First-principles data

Formula; System; Theory; Remark; Migration barrier at a hydrostatic volume change of -1.5% [eV]; Migration barrier at a hydrostatic volume change of +1.5% [eV]; Migration barrier at -2% biaxial strain in the (001) plane [eV]; Migration barrier at +2% biaxial strain in the (001) plane [eV]; Migration barrier at -1% strain under uniaxial stress along [100] [eV]; Migration barrier at +1% strain under uniaxial stress along [100] [eV]
ferroelectric orthorhombic hafnium oxide; S diffusing interstitially, path: the lowest for long-range travel along one line, charge +2; DFT (r2SCAN); "a rival form or path lies close; not checked against measurements"; 1.092; 0.918; 1.300; 0.645; 1.123; 0.878